Computed values

Within DFT-r2SCAN, Sr2Sn3O8 [P63mc] (at 600 K) is found to have a cubic forces at classical thermal displacements percent of harmonic of 22, a four phonon percent of heat carrying phonons scattering of 6 and a tunnelling percent of conductivity of 19.